| formula | space group | system | method | remark | result |
|---|---|---|---|---|---|
| monoclinic HfO2 | P2_1/c, No. 14 | defect pair of a N-on-O substitution and a Nb-on-Hf substitution, charge -1, spin 1/2, on the O site with 4 Hf at a mean 2.20 Å, about C1 symmetry, nucleus: O with 2 Hf at 2.01 to 2.14 Å and 1 Nb at 2.05 Å, 2.05 Å from the atom with the most spin | HSE06 | the sign means little, as η is near 1 | quadrupole coupling eQVzz/h of ¹⁷O -1.64 MHz; field-gradient asymmetry η 0.96 |
| HfSiO4 | I41/amd | Zn on Hf's site, charge -1, spin 1/2, about Cs symmetry, nucleus: O with 1 Si at 1.57 Å and 1 Hf at 2.09 Å, 2.54 Å from the atom with the most spin | PBEsol on HSE06 geometries | this charge is never the stable one; the sign means little, as η is near 1 | quadrupole coupling eQVzz/h of ¹⁷O 3.28 MHz |